Within WC, FePdNi (Imm2, No. 44) is found to have a density of states within about 0.2 eV of the Fermi energy of 0.719 states/eV per atom, a mean carrier speed at the Fermi energy of 3.775 10⁵ m/s, a spin polarisation in the vicinity of the Fermi level of -55.46 % and a largest on-site spin moment of 2.868 μB.

MoVS2Se2 (P3m1, No. 156) ((0001) in-plane biaxial strain of +3%, no out-of-plane cell relaxation) was studied in PBE+D3(BJ) (remark: doubtful: the average over energy may be far from the value at the Fermi level itself, and can even change the other way), where its density of states within about 0.2 eV of the Fermi energy equals 0.291 states/eV per atom and its spin polarisation in the vicinity of the Fermi level equals -53.61 %.

Within DFT (LDA), a 2D form of MoPtSe2Te2 is found to have a density of states within about 0.2 eV of the Fermi energy of 0.636 states/eV per atom.

NiCu (C2/m, No. 12) (+3.6% shear, axes [001] and [010]) was studied in DFT (PBEsol), where its density of states within about 0.2 eV of the Fermi energy equals 1.102 states/eV per atom, its mean carrier speed at the Fermi energy equals 2.368 10⁵ m/s, its spin polarisation in the vicinity of the Fermi level equals -51.23 % and its largest on-site spin moment equals 0.283 μB.

Within DFT (PBEsol), ZrTa (Cmmm, No. 65) is found to have a density of states within about 0.2 eV of the Fermi energy of 1.651 states/eV per atom, a mean carrier speed at the Fermi energy of 4.249 10⁵ m/s, a shear modulus (VRH average) of 33.47 GPa, an E_Hill of 93.10 GPa, a Poisson's ratio (Voigt–Reuss–Hill average) of 0.391 and a longitudinal acoustic velocity (polycrystalline average) of 4.006 km/s.

Within rev-vdW-DF2, Zr2Si3C3Sn2 (P3m1) is found to have a density of states within about 0.2 eV of the Fermi energy of 0.530 states/eV per atom.

ordered PbGe0.5Si0.5 (R3m, No. 160) was studied in TPSS, where its density of states within about 0.2 eV of the Fermi energy equals 0.540 states/eV per atom and its mean carrier speed at the Fermi energy equals 7.773 10⁵ m/s.

Within DFT (PBEsol), La2VCrO6 (P4/mmm, No. 123) is found to have a density of states within about 0.2 eV of the Fermi energy of 0.368 states/eV per atom, a spin polarisation in the vicinity of the Fermi level of 39.72 % and a largest on-site spin moment of 2.484 μB.

rock salt VN was studied in DFT (PBE), where its density of states within about 0.2 eV of the Fermi energy equals 0.882 states/eV per atom.

Within DFT (PBE), NbMo (Cmmm, No. 65) (+5.4% shear, axes [010] and [001]) is found to have a density of states within about 0.2 eV of the Fermi energy of 0.647 states/eV per atom, a mean carrier speed at the Fermi energy of 7.287 10⁵ m/s, an E(ε) − E(0) of 17.63 meV per atom and a shear stress of 6.100 GPa.

D022 TaNi3 was studied in DFT (PBE), where its density of states within about 0.2 eV of the Fermi energy equals 0.390 states/eV per atom and its mean carrier speed at the Fermi energy equals 4.244 10⁵ m/s.

Within DFT (r2SCAN), TaNb3Si3Ge (Pm, No. 6) (-1.2% axial strain in the [001] direction) is found to have a density of states within about 0.2 eV of the Fermi energy of 0.348 states/eV per atom, an E(ε) − E(0) of 1.239 meV per atom and an axial stress under uniaxial loading (tensile positive) of -2.180 GPa.